DFT results

ZrPt6Cu5 (space group Cmmm) was studied in r²SCAN, where its interband ε2 (3 eV) equals 16 and its interband ε2 (5 eV) equals 7.2.

Within r²SCAN, Ba3Ag2Au (space group Cmmm) is found to have an interband ε2 (3 eV) of 7.3 and an interband ε2 (5 eV) of 4.5.